DFT results

DFT (PBE) run on Al2 As5 Ga2 In1 (No. 44) finished: mass per unit volume = 4.584 g/cc, nearest-neighbor distance averaged over all atoms = 2.499 Å, cell parameter a = 4.120 Å, length of lattice vector b = 20.59 Å, c-axis length = 5.831 Å, ⟨d_NN⟩ (As site, 4-fold coordination) = 2.525 Å